Simulation summary

| formula | system | method | remark | isotropic ¹⁷O hyperfine coupling a [MHz] | axial ¹⁷O hyperfine coupling b (A∥ = a + 2b) [MHz] |
|---|---|---|---|---|---|
| m-HfO<sub>2</sub> | Mg<sub>Hf</sub>–S<sub>O</sub>, charge +1, spin 1/2, on the O site with 3 Hf at a mean 2.08 Å, about C1 symmetry, nucleus: O with 1 S at 1.61 Å, 2 Hf at 2.15 to 2.31 Å and 1 Mg at 2.47 Å, 1.61 Å from the atom with the most spin | r2SCAN on HSE06 geometries | this charge is never the stable one; in a test radical the isotropic part was over 25% off the all-electron value | -18.7 | -19.8 |